Computed values

* Rb2Sr2Cl3I3 in Pmmm: rev-vdW-DF2 average electron effective mass 0.38 m0
* SnGe2O6 in C222: GGA-PBE average electron effective mass 0.39 m0
* ScIn2GaO6 in R3, +2% biaxial strain in the (0001) plane: r²SCAN average electron effective mass 0.27 m0
* tetragonal BST50 (BaSrTi$_2$O$_6$) in I4mm, +2% [100] uniaxial strain: GGA-PBE average electron effective mass 0.57 m0
* rhombohedral AlGa$_3$O$_6$ in R3, under biaxial strain of +1% in the (0001) plane: GGA-PBE average electron effective mass 0.25 m0
* trigonal MgCd$_2$Te$_3$ in P3m1, +2.4% [11$\bar{2}$0] uniaxial strain: WC average electron effective mass 0.09 m0
* CuAsPCl in P3m1: PBE+D3(BJ) (remark: doubtful: the gap is so narrow that the bands may be inverted) average electron effective mass 0.21 m0
* beta-lead(II) fluoride, under biaxial strain of -2.4% in the (001) plane: vdW-DF average electron effective mass 0.65 m0
* Mg3Zn3W2N8 in Pm: GGA-PBE average electron effective mass 0.98 m0
* trigonal ScGaAl$_2$N$_4$ in P3m1: PW91 average electron effective mass 0.26 m0
* ZnSnO2 in Pmm2: PBE+D3(BJ)+U average electron effective mass 0.61 m0
* tetragonal strontium yttrium niobate (Sr$_2$YNbO$_6$) in P4/mmm: GGA-PBE (remark: doubtful) average electron effective mass 0.46 m0
* B1 calcium selenide: revPBE average electron effective mass 0.42 m0
* cubic perovskite cesium lead fluoride, ε = +1.5% along [001], all other strain components zero: GGA-PBEsol average electron effective mass 0.41 m0
* cubic B$_4$SbP$_3$ in P$\bar{4}$3m, under biaxial strain of +2% in the (110) plane: GFN1-xTB (tight binding) average electron effective mass 0.54 m0
* trigonal In$_2$AlP$_3$ in P3m1, +0.8% [0001] uniaxial strain: GLLB-SC average electron effective mass 0.12 m0
* orthorhombic SrBiO$_2$I in Cmcm: PBEsol+D3 average electron effective mass 0.53 m0
* orthorhombic TaVO$_5$ in Cmcm, lattice fixed to that of TaNbO$_5$: r²SCAN (remark: doubtful) average electron effective mass 0.94 m0
* rhombohedral Al$_2$AsSb in R3m: GGA-PBEsol average electron effective mass 0.10 m0
* tetragonal titanium disulfide (TiS$_2$) in I$\bar{4}$2d: AM05 average electron effective mass 1.29 m0 [lab value: TiS2 (C6, P-3m1): electron mass 1.5 m_e (single crystal, 9e+20 carriers per cm³, 298 K, n-type, Ti-rich)]
* trigonal yttrium oxyselenide (Y$_2$O$_2$Se) in P$\bar{3}$m1, ε = +2% along [0001], all other strain components zero: GGA-PBE average electron effective mass 0.64 m0
* YTaO4 in P21, -2% biaxial strain in the (001) plane: GGA-PBEsol average electron effective mass 1.55 m0
* rhombohedral CdMn$_2$ZnTe$_4$ in R3m, +0.8% [11$\bar{2}$0] uniaxial strain: PW91 (remark: doubtful) average electron effective mass 0.82 m0
* α-mercuric iodide: rVV10 average electron effective mass 0.15 m0 [lab value: HgI2 (phase not stated): electron mass 0.39 m_e (along c, polaron mass, at 5 K or lower, cyclotron resonance)]
* rhombohedral YLu$_2$AlN$_4$ in R3m: r²SCAN average electron effective mass 0.25 m0
* Sn2GeSi3N8 in Pm, -1.2% uniaxial strain along [001]: GGA-PBE average electron effective mass 0.32 m0
* ZrGeO4 in Pmn21, -1.5% biaxial strain in the (100) plane: GGA-PBE average electron effective mass 0.40 m0
* CuBiTeCl2 in Cmcm: MS2 average electron effective mass 0.37 m0
* orthorhombic BTO (BaTiO$_3$) in Amm2, under biaxial strain of -1.5% in the (010) plane: GGA-PBEsol average electron effective mass 0.64 m0 [lab value: unstrained BaTiO3 (phase not stated): electron mass 10 m_e (smallest effective mass, slightly oxygen-deficient)]
* PbSi5C4Ge2 in R3: DFT-LDA (remark: doubtful: the gap is so narrow that the bands may be inverted) average electron effective mass 0.37 m0
* ZrO2 in Pca21, -1% biaxial strain in the (100) plane: GGA-PBEsol average electron effective mass 1.21 m0
* monoclinic Ga$_4$TeSe$_2$S in Cm, under biaxial strain of -2.4% in the (001) plane: GGA-PBEsol (remark: doubtful: the gap is so narrow that the bands may be inverted) average electron effective mass 0.16 m0